Task: estimate the MACE-MPA-0 (machine-learned potential) result for Zn2RuRh (No. 225).
Answer: energy of formation -0.1 eV per atom

Q: What does revPBE give for Hf2ScLaO7 (No. 71) (67% unlike-species pairs, C2 ordering) (remark: doubtful: it includes the strain energy of another functional's geometry)?
A: The energy of formation is -3.2 eV per atom.

Q: What does MACE-MPA-0 (machine-learned potential) give for BiScLa2O6 (No. 225)?
A: The energy of formation is -2.6 eV per atom.

Q: What does DFT (PBEsol) give for Ta5CrC3N3 (Imm2)?
A: The energy of formation is -0.7 eV per atom.